formula & space group & system & functional & longest Pb bond length in the first coordination shell [Å] & perpendicular strain ε$_⊥$ along the (100) normal [%] \\
\hline
PbBrI & P21/m & -2% biaxial strain in the (100) plane & r²SCAN+rVV10 & 3.217 & 2.111 \\